DFT results

[PBEsol] ThSbS in P4/nmm, on the lattice of ThSbSe (remark: doubtful): D(E) averaged from about 0.2 eV below to about 0.2 eV above EF = 0.460 states/eV per atom
[rSCAN] Hf5Sr in #10: D(E) averaged from about 0.2 eV below to about 0.2 eV above EF = 1.155 states/eV per atom
[r2SCAN] B3In3Sc in #160, +4.5% biaxial strain in the (0001) plane: D(E) averaged from about 0.2 eV below to about 0.2 eV above EF = 0.341 states/eV per atom
[PBEsol] Co3NiSi4 in #146, -3% uniaxial strain along [1-100]: D(E) averaged from about 0.2 eV below to about 0.2 eV above EF = 0.394 states/eV per atom, total energy per atom referenced to zero strain = 10.06 meV/atom, σ_uniaxial (tensile > 0) = -10.15 GPa
[LDA] Mo2Nb in #139: D(E) averaged from about 0.2 eV below to about 0.2 eV above EF = 0.489 states/eV per atom, average Fermi velocity = 7.642 10⁵ m/s
[PBEsol] CoFeMnSn in #216, -2.25% uniaxial strain along [110]: D(E) averaged from about 0.2 eV below to about 0.2 eV above EF = 0.804 states/eV per atom, average Fermi velocity = 1.583 10⁵ m/s, spin polarisation of the electronic states near the Fermi level = 69.17 %, maximum local spin moment = 2.795 μB, total energy per atom referenced to zero strain = 4.349 meV/atom, σ_uniaxial (tensile > 0) = -4.743 GPa
[r2SCAN] MoSi4Ti3 in #47, -2.25% biaxial strain in the (010) plane: D(E) averaged from about 0.2 eV below to about 0.2 eV above EF = 0.520 states/eV per atom, direction-averaged in-plane stress σip (positive for tension) = -7.749 GPa
[LDA] Br2LaZr, freestanding sheet: D(E) averaged from about 0.2 eV below to about 0.2 eV above EF = 1.196 states/eV per atom
[r²SCAN+rVV10] MoSeSnTe3 in #156: D(E) averaged from about 0.2 eV below to about 0.2 eV above EF = 0.350 states/eV per atom
[WC] IrLa2Pd3Si4 in #99, on the lattice of La2Pd3IrGe4: D(E) averaged from about 0.2 eV below to about 0.2 eV above EF = 0.582 states/eV per atom
[r2SCAN] Fe4PtNi3 in P4/mmm: D(E) averaged from about 0.2 eV below to about 0.2 eV above EF = 0.584 states/eV per atom, spin polarisation of the electronic states near the Fermi level = -48.89 %, maximum local spin moment = 2.925 μB
[LDA] Sc2ZnPb in P4/mmm, +4.5% uniaxial strain along [100], other dimensions held: D(E) averaged from about 0.2 eV below to about 0.2 eV above EF = 0.742 states/eV per atom, average Fermi velocity = 3.004 10⁵ m/s
[PBEsol] L10 GaTi, +2.4% biaxial strain in the (001) plane, other dimensions held: D(E) averaged from about 0.2 eV below to about 0.2 eV above EF = 0.737 states/eV per atom, average Fermi velocity = 4.103 10⁵ m/s, total energy per atom referenced to zero strain = 14.22 meV/atom, direction-averaged in-plane stress σip (positive for tension) = 6.288 GPa
[r2SCAN] platinum monogermanide in #198: D(E) averaged from about 0.2 eV below to about 0.2 eV above EF = 0.289 states/eV per atom
[rSCAN] zincblende gallium bismide, at 1 GPa: D(E) averaged from about 0.2 eV below to about 0.2 eV above EF = 0.060 states/eV per atom
[AM05] molybdenum in #229: D(E) averaged from about 0.2 eV below to about 0.2 eV above EF = 0.627 states/eV per atom, average Fermi velocity = 7.810 10⁵ m/s